Computed values

r²SCAN predicts that Ag on Si's site in ZrSiO4 in I41/amd (remark: this charge state isn't settled) has a nearest-neighbour Ag–O distance, charge state +3 of 1.88 Å, an off-centre displacement of the Ag atom at charge +3 of 1.22 Å, a nearest-neighbour Ag–O distance, charge state +2 of 1.88 Å, an off-centre displacement of the Ag atom at charge +2 of 1.10 Å, a nearest-neighbour Ag–O distance, charge state 0 of 1.88 Å and an off-centre displacement of the Ag atom at charge 0 of 0.52 Å. DD-RSH-CAM gives interstitial Ag in cubic SrTiO3 in Pm-3m a nearest-neighbour Ag–O distance, charge state +3 of 1.94 Å, a nearest-neighbour Ag–O distance, charge state +2 of 2.07 Å and a nearest-neighbour Ag–O distance, charge state +1 of 2.18 Å.